Computed values

When Ti(10-10) [P63/mmc]/La2Pd2O5(110) [P42/m] is calculated with r2SCAN+rVV10, the shortest nearest-neighbour distance across the interface is 1.89 Å and the interfacial dipole energy is 0.799 eV.